Computed values

VMo7 [R-3m, #166]
functional: PBEsol
average DOS within approximately ±0.4 eV of the Fermi level: 0.570 states/eV per atom

Y5Nb2O12 [C2/m, #12]
functional: r2SCAN
average DOS within approximately ±0.4 eV of the Fermi level: 0.081 states/eV per atom

Ag [Fm-3m], (311) surface, 4.9 Å film
functional: r2SCAN
average nearest-neighbour interatomic distance: 2.790 angstrom
distance between the top and bottom atomic planes of the slab: 3.383 angstrom
separation of the closest pair of atoms: 2.790 angstrom

Cu3AsS4 [P-43m, #215], Cd_As, sublattice concentration 1/4
functional: PBEsol
average DOS within approximately ±0.4 eV of the Fermi level: 0.456 states/eV per atom

Co3Cu4Al [P3m1, #156]
functional: OFR2
remark: doubtful: it includes the strain energy of another functional's geometry
enthalpy of formation: 0.1 eV atom⁻¹

YFeCrSi2 [I-4m2, #119]
functional: PET-OMat-S (machine-learned potential)
Voigt–Reuss–Hill shear modulus: 66.89 GPa
Young's modulus (Voigt–Reuss–Hill average): 169.4 GPa
elastic tensor component C11: 184.7 GPa
elastic tensor component C12: 87.63 GPa
elastic tensor component C13: 88.67 GPa
elastic tensor component C33: 186.5 GPa

Nb3Rh (1 1 0) surface [Fm-3m, #225], 9.0-Å-thick slab
functional: r2SCAN
average nearest-neighbour interatomic distance: 2.702 angstrom
distance between the top and bottom atomic planes of the slab: 6.810 angstrom
separation of the closest pair of atoms: 2.658 angstrom

TiIrSi [P31m], neutral Ti-on-Ir antisite, 27-atom cell
functional: PBEsol
remark: doubtful: the average over energy may be far from the value at the Fermi level itself, and can even change the other way
average DOS within approximately ±0.4 eV of the Fermi level: 0.630 states/eV per atom

VNi2Ge (0 1 0) surface [P2_1/m, #11], 5.7-Å-thick slab
functional: PBEsol
WF: 4.7 eV

Ti5CuSb3 [P6_3/mcm, #193], As_Sb, sublattice concentration 1/12
functional: SevenNet-l3i5 (machine-learned potential)
substitutional energy: -0.6 eV

MgSc2Fe (1 1 0) surface [P4/mmm, #123], 6.6-Å-thick slab
functional: HSE06
remark: doubtful: it includes the strain energy of another functional's geometry
specific surface energy: 1.7 J/m2

Ni4ZnO8 [R-3m, #166], Cu_Ni (site 1 of 2), sublattice concentration 1/8
functional: r2SCAN
remark: not the ground state; doubtful
average DOS within approximately ±0.4 eV of the Fermi level: 0.392 states/eV per atom
spin polarization around the Fermi energy: 33.13 %
M_tot per cell: 0.903 μB
maximum atom-resolved spin moment: 1.648 μB

In3Ga2PAs4 [Cm, #8]
functional: PBEsol
remark: without LO-TO splitting
maximum zone-center phonon frequency (no LO-TO splitting): 336 1/cm

Sc4Co2Cu (0001) surface [R-3m, #166], 7.0-Å-thick slab
functional: r2SCAN+rVV10
WF: 2.9 eV

NbIr2Cu [I4/mmm, #139]
functional: r2SCAN
average DOS within approximately ±0.4 eV of the Fermi level: 0.559 states/eV per atom
Voigt–Reuss–Hill shear modulus: 109.6 GPa
Young's modulus (Voigt–Reuss–Hill average): 290.0 GPa
elastic tensor component C11: 366.9 GPa
elastic tensor component C12: 200.8 GPa
elastic tensor component C13: 241.3 GPa

NaIn2GaF6 [Fm-3m, #225], In_Ga^{0}, 40-atom simulation cell
functional: PBEsol
calculated max. energy gap near E_F: 2.836 eV
calculated highest occupied to lowest unoccupied eigenvalue gap: 2.836 eV

W2Mo7Pt3 [Pm, #6], Ta_W (site 2 of 2), sublattice concentration 1/4
functional: r2SCAN+SOC
remark: doubtful: it includes the strain energy of another functional's geometry
substitutional energy: -0.6 eV

CoSe2 [C2/m], (001) surface, 8.0 Å film
functional: r2SCAN
WF: 5.0 eV

TiNb2TaC4 [P4/mmm, #123], W_Ti, x_W = 25%
functional: PBEsol
average DOS within approximately ±0.4 eV of the Fermi level: 0.345 states/eV per atom

Na2LiMoO3F3 [R3, #146]
functional: r2SCAN
remark: doubtful: the cell and its end members may not have kept one structure
energy relative to the composition-weighted average of Na3MoO3F3 and Li3MoO3F3 in their R3 forms: 8.138 meV/atom

SnAu2F8, 2D sheet
functional: PBEsol
electron affinity (EA): 7.1 eV

ordered NbW0.5Mo0.5 (1 1 0) surface [P4/mmm, #123], 4.5-Å-thick slab
functional: BEEF-vdW
WF: 4.6 eV

MgY2Au (1 1 0) surface [P4/mmm, #123], 5.2-Å-thick slab
functional: HISS+SOC
remark: doubtful: it includes the strain energy of another functional's geometry
specific surface energy: 1.1 J/m2

MgCoNi2C [P4/mmm, #123], Co_Mg^{0}, 30-atom cell, chemical potentials of the pure elements
functional: MACE-MPA-0 (machine-learned potential)
ΔE_f: 1.4 eV